{"compound": "Ba4Cu2Au", "space_group": "C2/m", "method": "r2SCAN+SOC", "remark": "doubtful: it includes the strain energy of another functional's geometry", "ΔEf [eV atom⁻¹]": -0.17}
{"compound": "Hf5Nb4C6", "space_group": "P1", "method": "HSE03", "remark": "doubtful: it includes the strain energy of another functional's geometry", "mixing energy relative to Hf3C2 and Nb3C2 in the R-3m structure [meV atom⁻¹]": -11.93}
{"compound": "MgYNi2Ga2 (11-20)", "space_group": "P-3m1", "system": "8.3 Å thick layer", "method": "MS-B86bl", "N(E) within ~0.2 eV of EF [states/eV per atom]": 0.610}
{"compound": "Nb2Mn3Ge", "space_group": "P63/mmc", "method": "PBEsol", "elastic tensor component C13 [GPa]": 148.3, "elastic tensor component C33 [GPa]": 405.9, "elastic tensor component C44 [GPa]": 92.89, "maximum atom-resolved spin moment [Bohr magnetons]": 1.037, "νH": 0.315, "polycrystalline longitudinal sound velocity [km s⁻¹]": 6.397}
{"compound": "CdI2-type hafnium disulphide", "system": "Er dopant on a Hf site (ErHf), 1 out of 9", "method": "r2SCAN+D3(BJ)", "ΔE_sub [eV]": -0.01}
{"compound": "SrCa2Te3", "space_group": "Immm", "system": "(010) surface, 16.1 Å film", "method": "HSE06", "surface energy γ [J m-2]": 0.30}
{"compound": "Sb2SSeTe", "system": "neutral Se vacancy in a sheet, 20-atom cell", "method": "r²SCAN", "remark": "doubtful", "valence band maximum below the vacuum level [eV]": 4.85}
{"compound": "CuInS2 (copper indium sulfide)", "space_group": "R3m", "system": "N dopant on a S site (NS) (next to 1 Cu and 3 In), 1 out of 14", "method": "r²SCAN", "unit-cell edge length a [Å]": 3.870, "c lattice constant [Å]": 19.00, "mean distance between the dopant and its 4 nearest neighbours [Å]": 2.121, "change in average atomic volume [%]": -3.362}
{"compound": "Y2RhPd (110)", "space_group": "Fm-3m", "system": "4.8 Å thick layer", "method": "r²SCAN", "remark": "doubtful", "N(E) within ~0.2 eV of EF [states/eV per atom]": 0.513}
{"compound": "Ti2TaCo3", "space_group": "Imma", "method": "PBEsol", "ΔEf [eV atom⁻¹]": -0.35}
{"compound": "TiP2O6F2", "space_group": "P-3m1", "method": "HSE06+D3", "electron effective mass m* [mₑ]": 1.38}
{"compound": "HgAsP (11-20)", "space_group": "P3m1", "system": "5.2 Å thick layer", "method": "HSE06", "remark": "doubtful: this k-mesh is coarse for a metal", "EA [eV]": 3.64}
{"compound": "FeCo2Se4 (001)", "space_group": "C2/m", "system": "5.3 Å thick layer", "method": "PET-OMat-S (machine-learned potential)", "surface energy γ [J m-2]": 0.57}
{"compound": "Hf5Si3", "space_group": "P63/mcm", "method": "TASK", "N(E) within ~0.4 eV of EF [states/eV per atom]": 0.405}
{"compound": "TaCuGe", "space_group": "Pnma", "system": "neutral Ta monovacancy (VTa), vs. pure elements, 24 atoms/cell", "method": "r²SCAN", "ΔEf [eV]": 1.57}
{"compound": "Au3GaAl2", "space_group": "P21/m", "system": "neutral Al interstitial, 24-atom cell, from the pure elements", "method": "PBEsol", "ΔEf [eV]": 1.32}
{"compound": "Mn2CoS2O4", "space_group": "Cm", "method": "r2SCAN+rVV10", "ΔEf [eV atom⁻¹]": -1.31}
{"compound": "alpha-NaHg (001)", "system": "10.3 Å thick layer", "method": "r2SCAN+D4", "remark": "doubtful: it includes the strain energy of another functional's geometry", "surface energy γ [J m-2]": 0.37}
{"compound": "NbSn2S4Se2", "space_group": "C2/m", "method": "r2SCAN+D3(BJ)", "mean interatomic distance between sulfur and its 3 nearest neighbouring atoms [Å]": 2.557}
{"compound": "Sn5Ge7", "space_group": "P3m1", "system": "neutral Cu interstitial, 36-atom cell", "method": "LAK", "calculated ε(lowest unoccupied) − ε(highest occupied) [eV]": 0.000}
{"compound": "MgNd2TiO6", "space_group": "P21/c", "method": "rigid-ion Morse (force field)", "remark": "without LO-TO splitting", "highest-frequency Γ mode without LO–TO splitting [cm^-1]": 744}
{"compound": "Ag3PTe4", "space_group": "Pmn21", "method": "M06-SX", "calculated energy gap [eV]": 0.82}
{"compound": "ordered Mg0.6Zn0.4", "space_group": "C2/m", "system": "Cu dopant on a Zn site (CuZn), 1 out of 12", "method": "r2SCAN+SOC", "N(E) within ~0.4 eV of EF [states/eV per atom]": 0.286}
{"compound": "AgZnAsO4", "space_group": "I-4", "method": "HSE06", "calculated energy gap [eV]": 2.88}